Simulation summary

| formula | case | method | remark | ⁹¹Zr isotropic hyperfine coupling constant [MHz] |
|---|---|---|---|---|
| monoclinic ZrO$_2$ | oxygen vacancy, charge -1, spin 1/2, on the O site with 4 Zr at a mean 2.21 Å, about C1 symmetry, nucleus: Zr with 6 O at 2.11 to 2.22 Å, 3.31 Å from the atom with the most spin | DD-PBE0 on HSE06 geometries | hardly checked against measurements for such a metal; much of the isotropic part may be the PAW potential's error; the isotropic part is numerically unsure by about 3 MHz; the orbital term is left out, and may be large; the isotropic part lacks core polarization | 27.6 |